First-principles data

Compound, Space group, System, Method, Remark, Result
uncovered (111) face of CoSi2 with a terminal silicon–cobalt–silicon trilayer, -, "F atom (bonded to C; one of 3 alike) of intact adsorbed CF3COOH, at a coverage of 0.91/nm²", RPBE ΔSCF on r2SCAN+rVV10 geometries, "not checked against measurements; at best metastable, as a reacted form is lower", "BE(F 1s) + Φ(adsorbate-free surface) − BE(F 1s, F bonded to C in CF3COOH gas) -1.51 eV"
"loss of one H atom from adsorbed CH3CH(CH3)O to the Ru(0001) surface, leaving CH3C(CH3)O* and H*", -, -, r2SCAN+rVV10//rev-vdW-DF2, the same calculation in rev-vdW-DF2 missed its lab check, activation barrier relative to the adsorbed reactant 0.79 eV
O3W, "P21/c, monoclinic", "C replacing O, Wyckoff 4e, CN = 2 (W), ⟨d⟩ = 1.97 Å, μ = μ(pure element) for each species", rev-vdW-DF2 with HSE06 band edges, a lower state may be missing; an unsure finite-size correction; not checked against measurements, energy of defect formation with the Fermi level at the gap centre -2.19 eV; stable charge state q at midgap E_F 6 e
gas-phase dissociation InMe2(NHMe) → InMe2 + NHMe, -, -, B2GP-PLYP-D3(BJ)//ωB97X-D3(BJ), not checked against measurements, dissociation energy at 0 K 2.94 eV